Simulation summary

- cubic zinc selenide, germanium substituting for zinc, charge +2, atom: Se with 1 Ge at 2.41 Å and 3 Zn at 2.57 Å, 2.4 Å from the defect: r2SCAN meta-GGA net Bader charge on Se in the ground state -0.68 e, change in Se Bader charge relative to the perfect crystal 0.13 e